DFT results

Task: estimate the r²SCAN result for Ni2Pt(001) (I4/mmm) (slab: large).
Answer: adsorption energy of H2O by r2SCAN -0.44 eV, adsorption energy of NH3 by r2SCAN -1.08 eV and adsorption energy of H2O less that of NH3 by r2SCAN 0.64 eV

Task: estimate the r2SCANh result for CaSn2Te3 (Immm).
Answer: calculated band gap 1.03 eV

Q: What does r²SCAN give for Ti15O14N7 (R3)?
A: The energy of formation is -2.64 eV per atom.

Q: What does r2SCAN+rVV10 give for Rb2Zn2SbAs (Pmmn)?
A: The net moment is 0.00 μB per atom.